Computed values

Q: What does LDA give for monoclinic Cd2Ge2SbP3 (C2) (compare: mixture)?
A: The volume in the local-density approximation is 23.40 Å³/atom and the LDA formation energy is -0.030 eV per atom.

Task: estimate the LDA result for tetragonal LaRuGe (P4/nmm) (compare: mixture).
Answer: volume in the local-density approximation 20.87 Å³/atom and LDA formation energy -0.687 eV per atom